In$_{4}$PAs$_{2}$Sb (P3m1, No. 156), P3m1 order with 20% unlike pairs by PET-MAD-S 1.6+D3(BJ) (machine-learned potential) -> mean atomic volume 28.8 Å^3/atom
HgZnBiI (P3m1, No. 156) by PBE+D3(BJ) (remark: without LO-TO splitting) -> highest phonon wavenumber at q = 0 (without LO–TO splitting) 180 cm⁻¹